First-principles data

1. Y₃Mg₃PdPt₂ in P6̄2m, No. 189: r²SCAN field gradient Vzz (Pt) 18.1 ×10²¹ V/m², field gradient's asymmetry (Pt) 0.00
2. Ba4CaAg in P4/mmm: r²SCAN field gradient Vzz (Ca) -0.95 ×10²¹ V/m², field gradient's asymmetry (Ca) 0.00, quadrupole coupling size (Ca) 0.939 MHz, highest NQR line (Ca) 0.201 MHz, field gradient Vzz (Ag) 1.17 ×10²¹ V/m², field gradient's asymmetry (Ag) 0.00
3. BaAuScTe3 in C2/m: r2SCAN+rVV10 field gradient Vzz (Au) 7.95 ×10²¹ V/m², field gradient's asymmetry (Au) 0.50
4. orthorhombic OsB₂ in Pmmn, No. 59: r²SCAN field gradient Vzz (Os) -9.10 ×10²¹ V/m², field gradient's asymmetry (Os) 0.94, quadrupole coupling size (Os) 189 MHz, highest NQR line (Os) 108 MHz